DFT results

- C6H8N2O2 (#14): rVV10 min. optical phonon freq. at Γ (imag. as negative) 47.27 cm⁻¹
- Co4PtTi3 (#166): PET-OMat-S (machine-learned potential) min. optical phonon freq. at Γ (imag. as negative) 101.2 cm⁻¹
- PdSe4Sn (#14): rev-vdW-DF2 (remark: doubtful: it relaxed to a cell whose proportions differ from the given one's by over 8%) min. optical phonon freq. at Γ (imag. as negative) 27.59 cm⁻¹
- CoFe4Pd (#123): EAM (force field) (remark: doubtful: it relaxed to a cell whose proportions differ from the given one's by over 8%) min. optical phonon freq. at Γ (imag. as negative) 122.2 cm⁻¹